At the r2SCAN level, orthorhombic zinc gallium oxide (ZnGa2O4) [#74] (600 K) shows a κph ∥ a of 9.0 W/mK, a phonon thermal conductivity along b of 9.1 W/mK and a κL along c of 8.4 W/mK. According to r2SCAN, rhombohedral InGaO3 [#148] (600 K) has a κph ∥ a of 5.2 W/mK, a phonon thermal conductivity along b of 5.2 W/mK and a κL along c of 5.7 W/mK. At the r2SCAN level, rhombohedral Gd6MoO12 [#148] (600 K) shows a phononic part of the thermal conductivity of 1.9 W/mK, a monoisotopic lattice thermal conductivity of 1.9 W/mK, a lattice thermal conductivity including grain-boundary scattering (100 nm grains) of 1.6 W/mK, a lattice thermal diffusivity of 0.70 mm²/s, a volumetric heat capacity at constant volume of 2.78 MJ/(m³ K) and a heat-capacity-weighted anharmonic phonon linewidth as a percentage of frequency of 6.9. At the r2SCAN level, hexagonal yttrium indate (YInO3) [#185] (300 K) shows a phononic part of the thermal conductivity of 13 W/mK, a monoisotopic lattice thermal conductivity of 13 W/mK, a lattice thermal conductivity including grain-boundary scattering (100 nm grains) of 6.3 W/mK, a lattice thermal diffusivity of 5.3 mm²/s, a volumetric heat capacity at constant volume of 2.37 MJ/(m³ K) and a heat-capacity-weighted anharmonic phonon linewidth as a percentage of frequency of 1.8. According to r²SCAN+rVV10, triclinic ZnIn2Te2Se2 [#1] (300 K) has a phononic part of the thermal conductivity of 4.3 W/mK, a monoisotopic lattice thermal conductivity of 4.3 W/mK, a lattice thermal conductivity including grain-boundary scattering (100 nm grains) of 2.3 W/mK, a lattice thermal diffusivity of 3.2 mm²/s, a volumetric heat capacity at constant volume of 1.33 MJ/(m³ K) and a heat-capacity-weighted anharmonic phonon linewidth as a percentage of frequency of 1.1. According to r2SCAN, InSe2O5F [C2221] (at 300 K) has a κph ∥ a of 1.6 W/mK, a phonon thermal conductivity along b of 1.3 W/mK and a κL along c of 1.5 W/mK. According to r2SCAN, calcite-type ytterbium orthoborate (600 K) has a phononic part of the thermal conductivity of 2.9 W/mK, a monoisotopic lattice thermal conductivity of 2.9 W/mK, a lattice thermal conductivity including grain-boundary scattering (100 nm grains) of 2.4 W/mK, a lattice thermal diffusivity of 0.92 mm²/s, a volumetric heat capacity at constant volume of 3.11 MJ/(m³ K) and a heat-capacity-weighted anharmonic phonon linewidth as a percentage of frequency of 4.2. According to r2SCAN, monoclinic LiUO2(BO3) [#14] (600 K) has a phononic part of the thermal conductivity of 1.7 W/mK, a monoisotopic lattice thermal conductivity of 1.7 W/mK, a lattice thermal conductivity including grain-boundary scattering (100 nm grains) of 1.4 W/mK, a lattice thermal diffusivity of 0.58 mm²/s, a volumetric heat capacity at constant volume of 2.88 MJ/(m³ K) and a heat-capacity-weighted anharmonic phonon linewidth as a percentage of frequency of 6.8.